DFT results

Crystal	Symmetry	System	Functional	Remark	Result
K2Pb(SO4)2	R-3m	Tl on Pb's site, in the growth that favours it most	r2SCAN with HSE06 band edges	further charges may be stable	defect formation energy ΔH$_D$,q (q = -1, E$_F$ = E$_V$) 2.20 eV
La$_2$O$_2$Se	P$\bar{3}$m1	hydrogen interstitial ($\mathrm{H_{i}}$), in the growth limit that most favours this defect	r2SCAN with HSE06 band edges	-	defect formation energy ΔH$_D$,q (q = +1, E$_F$ = E$_V$) -0.36 eV; defect formation energy ΔH$_D$,q (q = -1, E$_F$ = E$_V$) 2.90 eV